Computed values

| Compound | Space group | System | Method | Result |
|---|---|---|---|---|
| BiTaC2 | R3m | - | DFT (LDA) | mean electron mass 0.57 m_e |
| ordered Ge0.25Si0.75O2 | No. 71 | +1.5% biaxial strain in the (001) plane | HSE06@PBE | computed band gap 5.53 eV |